{"formula": "HfTa3", "sg": "Fm-3m", "xc": "RPA@r²SCAN", "remark": "doubtful: it includes the strain energy of another functional's geometry", "formation energy [eV/atom]": 0.11}
{"formula": "MgLa2FeO6", "sg": "R-3", "xc": "PBEsol", "formation energy [eV/atom]": -2.81}
{"formula": "B13P2", "sg": "R-3m", "experiment": "formation enthalpy -167 kJ/mol (298 K)", "xc": "RPA@r²SCAN", "formation energy [eV/atom]": 0.07}
{"formula": "CuFe2Si", "sg": "Fm-3m", "xc": "PBEsol", "formation energy [eV/atom]": -0.18}
{"formula": "GdScP2", "sg": "R-3m", "xc": "PBEsol", "formation energy [eV/atom]": -1.57}
{"formula": "ZnCdVN3", "sg": "Cm", "xc": "SevenNet-0+D3(BJ) (machine-learned potential)", "formation energy [eV/atom]": -0.31}
{"formula": "RbNa2Cu3P2", "sg": "R-3m", "xc": "PBEsol+D3", "formation energy [eV/atom]": -0.31}
{"formula": "Zr4TiC4", "sg": "I4/m", "xc": "PBEsol", "formation energy [eV/atom]": -0.84}
{"formula": "C34H24O2", "sg": "C2/c", "xc": "r²SCAN+D4", "formation energy [eV/atom]": -0.07}
{"formula": "RbMoTeO6", "sg": "P-31m", "xc": "r2SCAN", "formation energy [eV/atom]": -1.69}
{"formula": "ScIn3Se4Te2", "sg": "Cm", "xc": "PET-OMat-S+D3(BJ) (machine-learned potential)", "formation energy [eV/atom]": -0.67}
{"formula": "AgAu4PdSn2", "sg": "Pm", "case": "ordering with Pm symmetry, 67% of pairs unlike", "xc": "PBEsol", "formation energy [eV/atom]": -0.12}